Simulation summary

compound, space group, method, minimum optical phonon frequency ω_min at the Γ point (imaginary modes negative) [cm^-1]
Nb5In3, Cmmm, PET-OMAD-S (machine-learned potential), 105.2